Task: estimate the r²SCAN result for the recoil ejection of Si from the surface of bare (100) face of Si with tilted dimers in p(2×2) periodicity (kick along the outward normal to the Si atom, which has 4 Si-Si bonds to the surface and lies 1.46 Å below the highest atom, 1.18 nm² cell at 0 K).
Answer: mean length of its Si-Si bonds to the surface (before the kick) 2.37 Å